First-principles data

formula  space group  method  remark  net magnetic moment μ [Bohr magnetons per atom]
Nb4ZnC2  P63/mmc  DFT-r2SCAN  -  0.00
Al1 O4 V1  Cmcm, no. 63  r²SCAN+rVV10  -  0.00
Ca3LaCu3O6Cl2  I4mm  r²SCAN+rVV10  -  0.00
Al1 Cl4 I1 K2  Pbcm, no. 57  r²SCAN+rVV10  -  0.00
Cs1 Cu1 F4  Cmc2₁, no. 36  r²SCAN+rVV10  -  0.00
Al1 Li2 O4 Y1  I4̄2m, no. 121  DFT-HSE06  -  0.00
Ca3Ge4S7  R3  r²SCAN+rVV10  -  0.00
Ge1 Ni1 O3  R3̄, no. 148  r²SCAN+U  -  0.00
Ge1 P3 Sc4  Pm3̄m, no. 221  DFT-r2SCAN  -  0.00
Nb2 O10 Rb1 Sr2 Ti1 Tl1  Cc, no. 9  DFT-r2SCAN  -  0.00
Cd3 Hf3 Mg5 O16 Sn1  P1, no. 1  r²SCAN+rVV10  -  0.00
Cd4 Hg1 Se4 Te2 Zn1  Cm, no. 8  r²SCAN+rVV10  -  0.00
Cs1 Hf15 N18  P6̄2m, no. 189  r²SCAN+rVV10  -  0.00
RhCu2Be3  P-3m1  DFT-r2SCAN  -  0.00
F2 Mg1 Sb2 Sr2 Zn1  P4̄m2, no. 115  DFT-r2SCAN  -  0.00
B2 Co9 O50 Si16 Ti3  P1, no. 1  r²SCAN+U+rVV10  the magnetic order is undecided  0.11
Ga1 N1  P4₂/mnm, no. 136  DFT-HSE06  -  0.00
CuZn14Hf13O42  P1  DFT-HSE06  the magnetic order is undecided  0.01
As2 Ge1 Sn1  C2/m, no. 12  r²SCAN+rVV10  -  0.00
Ho3 O7 Ta1  P1, no. 1  DFT-r2SCAN  4f moments left out  0.00
Al6 Br1 H1 Na8 O26 Si6  P1, no. 1  DFT-r2SCAN  -  0.00
Si3 V4 W1  I4/mcm, no. 140  DFT-r2SCAN  -  0.00
Y4Cu2Te3  P-3m1  DFT-r2SCAN  -  0.00
N5 Ti2 W3  Cm, no. 8  DFT-r2SCAN  -  0.00